## bare Mo(110) surface, bis(ethylbenzene)molybdenum adsorbed on a full inhibitor layer of ethanol (bound by EtOH → C2H5O* + ½ H2; 5.9 per nm²), 1.54 nm² cell
optB88-vdW//r2SCAN+rVV10 results
remark: not checked against measurements
adsorption energy for molecular (undissociated) adsorption, negative if favorable: -0.65 eV

## SiOCH model surface of methylated a-SiO2 (2.8 Si-CH3/nm², 1.4 OH/nm²), (dimethylamino)dimethyl(octyl)silane adsorbed, 2.90 nm² cell
r2SCAN+rVV10 results
remark: not checked against measurements; one patch of a glass that a learned potential made; the slab may have a lower form
adsorption energy for molecular (undissociated) adsorption, negative if favorable: -1.12 eV